DFT results

With LAK ΔSCF on r2SCAN geometries, we obtain for the metal atom (of those within 4 Å) whose 1s level changes most at an O vacancy (charge +2) in glassy InGaZnO₄ (remark: not checked against measurements; a learned potential made the glass; without the cell's charged background, about 0.2 eV higher per unit of positive charge; some sites include a lasting rearrangement of the glass) a mean Zn 2p core-level binding-energy shift over the 20 sites bonded to 4 O (relative to the Zn mean in the defect-free film) of 0.36 eV.
With r2SCAN ΔSCF, we obtain for a Zn atom (neighbours O at 1.82 and 1.92 Å; H at 1.58 Å; nearest metal Zn at 2.78 Å; 1.58 Å from the defect) at interstitial H (charge -1; as H on metal; nearest metals Zn at 1.6 Å, Zn at 1.7 Å, Zn at 2.4 Å, Zn at 2.8 Å and Ga at 3.5 Å) in amorphous Ga-Zn oxide (Ga:Zn = 2:1) (remark: not checked against measurements; a learned potential made the glass; usually not the lowest form at this charge; includes a lasting rearrangement of the glass; without the cell's charged background, about 0.2 eV higher per unit of positive charge) a XPS chemical shift ΔEb of the Zn 2p level relative to its mean in the defect-free film of 0.24 eV.
With LAK ΔSCF on r2SCAN geometries, we obtain for the metal atom (of those within 4 Å) whose 1s level changes most at an O vacancy (charge +2) in amorphous ternary oxide containing gallium and zinc in a mole ratio of 1 to 1 (remark: not checked against measurements; a learned potential made the glass; without the cell's charged background, about 0.2 eV higher per unit of positive charge; some sites include a lasting rearrangement of the glass) an average Zn 2p binding energy shift for 6 sites occupied by Zn, with respect to the Zn average in the defect-free film of 0.44 eV, a lowest shift in Zn 2p core-electron binding energy (ΔCEBE) among 6 zinc sites, measured from the zinc mean in the defect-free film of -0.01 eV, a Zn 2p chemical shift with respect to the average Zn 2p binding energy in the defect-free film, highest of 6 sites where that atom is zinc of 1.19 eV, a mean Zn 2p core-level binding-energy shift over the 3 sites bonded to 3 O (relative to the Zn mean in the defect-free film) of 0.80 eV and a mean Zn 2p core-level binding-energy shift over the 3 sites bonded to 4 O (relative to the Zn mean in the defect-free film) of 0.09 eV.
Calculations on a Zn atom (neighbours O at 1.91, 1.95 and 2.00 Å; H at 1.70 Å; nearest metal Ga at 2.85 Å; 1.7 Å from the defect) at an O vacancy holding one H (charge +1; as H on metal; the missing O was bonded to 1 Ga and 3 Zn; nearest metals Zn at 1.7 Å, Zn at 1.9 Å, Zn at 2.1 Å, Ga at 2.7 Å and In at 3.5 Å) in amorphous In-Ga-Zn oxide (In:Ga:Zn = 1:2:1) with r2SCAN ΔSCF (remark: not checked against measurements; a learned potential made the glass; without the cell's charged background, about 0.2 eV higher per unit of positive charge) yield a XPS chemical shift ΔEb of the Zn 2p level relative to its mean in the defect-free film of 0.32 eV.
Calculations on a Zn atom (neighbours O at 1.90, 2.00, 2.02 and 2.05 Å; nearest metal Zn at 2.91 Å; 2.43 Å from the defect) at interstitial H (charge +1; as a hydroxyl; nearest metals Zn at 2.3 Å, Zn at 2.4 Å, Zn at 2.8 Å, In at 2.9 Å and Zn at 2.9 Å) in amorphous indium gallium zinc oxide with an atomic ratio of In:Ga:Zn = 4:2:3 with LAK ΔSCF on r2SCAN geometries (remark: not checked against measurements; a learned potential made the glass; without the cell's charged background, about 0.2 eV higher per unit of positive charge) yield a XPS chemical shift ΔEb of the Zn 2p level relative to its mean in the defect-free film of 0.11 eV.
With LAK ΔSCF on r2SCAN geometries, we obtain for a Zn atom (with a share of the trapped electrons; neighbours O at 1.90, 2.00 and 2.01 Å; nearest metal In at 2.60 Å; 2.64 Å from the defect) at interstitial H (charge -1; as a hydroxyl; nearest metals Zn at 2.4 Å, Ga at 2.4 Å, Zn at 2.6 Å, Ga at 2.9 Å and Zn at 3.2 Å) in amorphous indium gallium zinc oxide with an atomic ratio of In:Ga:Zn = 1:3:6 (remark: not checked against measurements; a learned potential made the glass; it may ionize in a larger cell; metals trap two of the electrons, and in HSE06 such forms are almost never as stable as charge +1; without the cell's charged background, about 0.2 eV higher per unit of positive charge) a XPS chemical shift ΔEb of the Zn 2p level relative to its mean in the defect-free film of -0.39 eV.
With r2SCAN ΔSCF, we obtain for a Zn atom (with a share of the trapped electrons; neighbours O at 1.95, 2.03 and 2.06 Å; nearest metal Ga at 2.42 Å; 1.85 Å from the defect) at an O vacancy (charge 0; the missing O was bonded to 1 In, 1 Ga and 2 Zn; nearest metals Ga at 1.8 Å, Zn at 1.9 Å, Zn at 2.4 Å, In at 2.5 Å and In at 3.4 Å) in amorphous In-Ga-Zn oxide (In:Ga:Zn = 3:1:2) (remark: not checked against measurements; a learned potential made the glass) a XPS chemical shift ΔEb of the Zn 2p level relative to its mean in the defect-free film of -0.01 eV.
With LAK ΔSCF on r2SCAN geometries, we obtain for a random atom in amorphous ternary oxide containing gallium and zinc in a mole ratio of 1 to 5 (in the absence of defects) (remark: not checked against measurements; a learned potential made the glass) an Eb(Zn 2p, highest of 4 sites) − Eb(Zn 2p, defect-free film mean) of 0.91 eV and a dispersion (1 s.d.) of zinc 2p core-level shifts among 4 sites of 0.48 eV.
Calculations on a Zn atom (neighbours O at 1.86, 1.90 and 1.96 Å; nearest metal Zn at 2.72 Å; 2.11 Å from the defect) at an O vacancy (charge +2; the missing O was bonded to 2 In and 2 Zn; nearest metals Zn at 2.1 Å, In at 2.1 Å, In at 2.5 Å, Zn at 2.7 Å and Zn at 3.3 Å) in amorphous indium gallium zinc oxide with an atomic ratio of In:Ga:Zn = 1:1:2 with r2SCAN ΔSCF (remark: not checked against measurements; a learned potential made the glass; without the cell's charged background, about 0.2 eV higher per unit of positive charge) yield a XPS chemical shift ΔEb of the Zn 2p level relative to its mean in the defect-free film of 0.95 eV.
With LAK ΔSCF on r2SCAN geometries, we obtain for a Zn atom (neighbours O at 1.83, 1.84 and 2.00 Å; nearest metal Zn at 2.94 Å; 2.37 Å from the defect) at an O vacancy (charge +2; the missing O was bonded to 4 Zn; nearest metals Zn at 2.4 Å, Zn at 2.5 Å, Zn at 2.6 Å, Zn at 2.6 Å and Zn at 3.3 Å) in amorphous ternary oxide containing indium and zinc in a mole ratio of 1 to 3 (remark: not checked against measurements; a learned potential made the glass; includes a lasting rearrangement of the glass; without the cell's charged background, about 0.2 eV higher per unit of positive charge) a XPS chemical shift ΔEb of the Zn 2p level relative to its mean in the defect-free film of 0.48 eV.
Calculations on a random atom in amorphous ternary oxide containing gallium and zinc in a mole ratio of 1 to 2 (in the absence of defects) with r2SCAN ΔSCF (remark: not checked against measurements; a learned potential made the glass) yield a Zn 2p chemical shift with respect to the average Zn 2p binding energy in the defect-free film, lowest of 4 sites of -0.04 eV, an Eb(Zn 2p, highest of 4 sites) − Eb(Zn 2p, defect-free film mean) of 0.34 eV and a dispersion (1 s.d.) of zinc 2p core-level shifts among 4 sites of 0.17 eV.
With LAK ΔSCF on r2SCAN geometries, we obtain for the metal atom (of those within 4 Å) whose 1s level changes most at an O vacancy (charge +2) in amorphous indium gallium zinc oxide with an atomic ratio of In:Ga:Zn = 2:1:1 (remark: not checked against measurements; a learned potential made the glass; without the cell's charged background, about 0.2 eV higher per unit of positive charge; some sites aren't minima in HSE06; most sites include a lasting rearrangement of the glass) an average Zn 2p binding energy shift for 9 sites occupied by Zn, with respect to the Zn average in the defect-free film of 0.31 eV, a lowest shift in Zn 2p core-electron binding energy (ΔCEBE) among 9 zinc sites, measured from the zinc mean in the defect-free film of 0.10 eV and a Zn 2p chemical shift with respect to the average Zn 2p binding energy in the defect-free film, highest of 9 sites where that atom is zinc of 0.59 eV.
With r2SCAN ΔSCF, we obtain for a Zn atom (neighbours O at 1.93, 1.95 and 1.97 Å; H at 1.71 Å; nearest metal Zn at 2.77 Å; 1.71 Å from the defect) at interstitial H (charge -1; as H on metal; nearest metals Zn at 1.7 Å, Zn at 1.7 Å, In at 2.7 Å, In at 3.2 Å and Zn at 3.4 Å) in amorphous In-Ga-Zn oxide (In:Ga:Zn = 2:1:2) (remark: not checked against measurements; a learned potential made the glass; usually not the lowest form at this charge; without the cell's charged background, about 0.2 eV higher per unit of positive charge) a XPS chemical shift ΔEb of the Zn 2p level relative to its mean in the defect-free film of -0.72 eV.
With LAK ΔSCF on r2SCAN geometries, we obtain for a Zn atom (neighbours O at 1.97, 1.98 and 1.98 Å; H at 1.59 Å; nearest metal Zn at 2.84 Å; 1.59 Å from the defect) at an O vacancy holding one H (charge -1; as H on metal; the missing O was bonded to 2 In and 2 Zn; nearest metals In at 1.6 Å, In at 1.9 Å, In at 2.5 Å, Zn at 2.5 Å and Zn at 2.8 Å) in amorphous indium gallium zinc oxide with an atomic ratio of In:Ga:Zn = 5:1:6 (remark: not checked against measurements; a learned potential made the glass; it may ionize in a larger cell; metals trap two of the electrons, and in HSE06 such forms are almost never as stable as charge +1; includes a lasting rearrangement of the glass; without the cell's charged background, about 0.2 eV higher per unit of positive charge) a XPS chemical shift ΔEb of the Zn 2p level relative to its mean in the defect-free film of -0.11 eV.
With HSE06 ΔSCF on r2SCAN geometries, we obtain for a Zn atom (with a share of the trapped electrons; neighbours O at 1.93 and 2.03 Å; nearest metal Zn at 2.42 Å; 1.53 Å from the defect) at an O vacancy (charge 0; the missing O was bonded to 1 In and 3 Zn; nearest metals Zn at 1.5 Å, Zn at 1.7 Å, Zn at 1.8 Å, In at 2.3 Å and Zn at 3.3 Å) in amorphous In-Ga-Zn oxide (In:Ga:Zn = 1:1:4) (remark: not checked against measurements; a learned potential made the glass) a XPS chemical shift ΔEb of the Zn 2p level relative to its mean in the defect-free film of 0.80 eV.
Calculations on Ag on Zn's site next to a vacancy of O in wurtzite ZnO in P63mc (charge -1, atom: Zn with 3 O at 2.00 to 2.02 Å and 1 Ag at 2.55 Å, 1.8 Å from the defect) with PBEsol ΔSCF on r2SCAN geometries (remark: such values missed their lab check, which had only other elements) yield a Zn 2p core-level shift (CLS) referenced to the ideal bulk crystal of -0.17 eV.
Calculations on a Zn atom (bonded to 4 O at 1.95 to 2.06 Å; 3.2 Å from the defect's centre; 1.8 Å into the amorphous InGaZn4O7 from the interface) at an O vacancy with added 2 H (charge +4; 1.2 Å into the amorphous InGaZn4O7 from the interface) in a stack of amorphous HfO2 on amorphous InGaZn4O7 with HSE06 ΔSCF (remark: atoms' shifts narrowly missed their lab check; one small model of the interface; includes a wider rearrangement of the stack; the passivant doesn't stay bonded at the defect) yield a Zn 2p CLS vs. mean BE inside defect-free a-InGaZn₄O₇ of 0.42 eV.
With LAK ΔSCF on r2SCAN geometries, we obtain for a Zn atom (with a share of the trapped electrons; neighbours O at 2.00, 2.00 and 2.04 Å; nearest metal Zn at 2.56 Å; 1.87 Å from the defect) at an O vacancy (charge 0; the missing O was bonded to 4 Zn; nearest metals Zn at 1.7 Å, Zn at 1.9 Å, Zn at 2.1 Å, Zn at 2.8 Å and Zn at 2.9 Å) in amorphous ternary oxide containing indium and zinc in a mole ratio of 1 to 5 (remark: not checked against measurements; a learned potential made the glass; it may ionize in a larger cell) a XPS chemical shift ΔEb of the Zn 2p level relative to its mean in the defect-free film of -0.52 eV.